First-principles data

Within r2SCAN+rVV10, the reaction BH3(g) → BH2* + H* (dissociative adsorption) at the two atoms of one dimer (bare Ge and bare Ge) on clean Si(001)-2×1, with its top two layers of Ge (2.36 nm² cell) is found to have a d_B-Ge (new bond, final state) of 1.98 Å and a d_H-Ge (new bond, final state) of 1.55 Å.